Simulation summary

With B2GP-PLYP-D3(BJ)//ωB97X-D3(BJ), we obtain for the gas-phase dissociative electron attachment e⁻ + AlF2Cl → AlF2⁻ + Cl (remark: not checked against measurements) a thermochemical threshold E$_{th}$(0 K) of 3.03 eV.
With r2SCAN+rVV10, we obtain for AlN:Ca,Si (8.33 and 8.33 cat%, respectively), layered hexagonal structure with the layers fixed flat (Al$_{40}$Ca$_4$Si$_4$N$_{48}$ SQS supercell, one configuration, coherent with wurtzite (0001) at -3% biaxial strain) an Al effective coordination number of 3.6, a d$_{mean}$(Al), bond length of 1.842 Å, a Ca effective coordination number of 4.3, a d$_{mean}$(Ca), bond length of 2.257 Å, a Si effective coordination number of 3.4 and a d$_{mean}$(Si), bond length of 1.714 Å.